Computed values

MgCdZn₂S₄ (I-42m)
functional: DFT-PBEsol
average electron effective mass: 0.18 m₀

Ga₅Sb₃Se₃ (Pmm2)
functional: mTASK
remark: doubtful
average electron effective mass: 0.22 m₀

silver chromium thiophosphate (AgCrP₂S₆) (P2/c), sheet, 1 layer
functional: HSE03
remark: not the ground state
average electron effective mass: 1.06 m₀

Cs₂Rb₂OAt₂ (I4/mmm)
functional: DFT-HSE06
average electron effective mass: 0.31 m₀

Cs₂MoOBr₅ (I4mm)
functional: DFT (LDA)
average electron effective mass: 1.46 m₀

HfSn2GeO8 (Cmmm)
functional: DFT-PBEsol
average electron effective mass: 0.27 m₀

Mg₂CdZnTe₄ (Cm)
functional: DFT-r2SCAN
average electron effective mass: 0.18 m₀

Zn4SeTe2S (Cm)
functional: BEEF-vdW
average electron effective mass: 0.10 m₀

ReSeTe (P-1), sheet, 2 layers
functional: rVV10
average electron effective mass: 1.54 m₀

Pd₂SnPbF₁₂ (R-3m)
functional: DFT-r2SCAN
average electron effective mass: 0.64 m₀

Ag₂WSe₄ (I-42m)
functional: HISS
average electron effective mass: 0.58 m₀

Ba₄CaMg₃Ge₄ (Pm)
functional: DFT-r2SCAN
average electron effective mass: 0.41 m₀